Computed values

1. MoRe3B4 (P3m1): DFT (r2SCAN) bulk modulus 339 GPa
2. AgCu4Ta3O12 (P-1): r2SCAN+U bulk modulus 208 GPa
3. Y4C2F (Imma): DFT (r2SCAN) bulk modulus 84 GPa
4. TiW2Re (Pmma): DFT (r2SCAN) bulk modulus 277 GPa
5. LiAl3O4(OH)2 (R3m): DFT (r2SCAN) bulk modulus 153 GPa
6. ScHfTiN3 (P3m1): DFT (r2SCAN) bulk modulus 253 GPa
7. Cd5P2I4 (Pm): r2SCAN+rVV10 bulk modulus 25 GPa
8. CaRe2N4 (Pnnm): DFT (r2SCAN) bulk modulus 201 GPa